At the HSE06 hybrid DFT level, interstitial Ca (Ca_i) in Si (silicon) (charge +1, spin 1/2, about C3v symmetry, nucleus: Si with 4 Si at 2.36 Å, 7.07 Å from the atom with the most spin, mean of 3 alike) (remark: probably depends on the cell's size; the isotropic part lacks core polarization) shows an isotropic ²⁹Si hyperfine parameter A_iso of -15.1 MHz and a ²⁹Si anisotropic HFCC A_aniso (A∥ = A_iso + 2A_aniso) of -0.13 MHz.